DFT results

formula & space group & theory & mean distance between the indium site and the 12 closest atoms [Å] \\
\hline
Co$_{3}$Cu$_{2}$In & C2/m, no. 12 & PBEsol & 2.630 \\